Formula & System & Method & Remark & Result \\
\hline
hydroxylated hexagonal La$_2$O$_3$(0001) (10.0 OH/nm²) & C atom (in C7H11HfN; bonded to 3 H and N; one of 2 alike) of the adsorbed product of the step O-H* + O-Hf(C5H5)(NMe2)2* → (O)2Hf(C5H5)(NMe2)* + HNMe2 (earlier: HfCp(NMe2)3 binds at O-H and loses NMe2 as HNMe2), adsorbed at an areal density of 0.83/nm² & PBEsol ΔSCF on r²SCAN+rVV10 geometries & not checked against measurements; one of several forms of this termination; the surface is metastable, as it has a lower form; the product may have lower forms; a little less sure, as it converged slowly & carbon 1s binding energy relative to that of C bonded to 3 H and one N in cyclopentadienyl tris(dimethylamino)hafnium vapour -0.99 eV \\
pristine MgO (100) facet & C atom (bonded to 2 C and F) of intact adsorbed hexafluorobutadiene, adsorbed at an areal density of 0.71/nm² & HSE06 ΔSCF on r²SCAN+rVV10 geometries & not checked against measurements; at best metastable, as a reacted form is lower & C 1s XPS binding-energy shift vs. the C with 2 C and F neighbors in gas-phase C$_4$F$_6$ -2.66 eV \\
clean c-TaN(100) with a distorted structure & C atom (bonded to F and 2 C) of intact adsorbed hexafluorobutadiene, adsorbed at an areal density of 0.65/nm² & PBEsol ΔSCF on r²SCAN+rVV10 geometries & not checked against measurements; the thin slab distorts; the surface is metastable, as it has a lower form; the slab is probably too thin, so it may be 0.4 eV off; at best metastable, as a reacted form is lower & core-level C 1s binding-energy shift (relative to C bonded to 2 C and F in gaseous C4F6, after adding the adsorbate-free surface's work function) -3.74 eV \\
amorphous InGaZnO4 with 6.9 OH per nm² & C atom (in C4H11O3Si; bonded to 3 H and C; one of 2 alike) of the adsorbed product of the step O-Si(OEt)3* + H2O → O-Si(OH)(OEt)2* + EtOH (earlier: Si(OEt)4 binds at O-H and loses OEt as EtOH), coverage 0.86 per nm² & HSE06 ΔSCF on r²SCAN+rVV10 geometries & not checked against measurements; one small patch, and a learned potential made the glass; the surface is metastable, as it has a lower form; the product may have lower forms & C 1s CLS referenced to C bonded to 3 H and C in the free Si(OEt)4 molecule -1.24 eV \\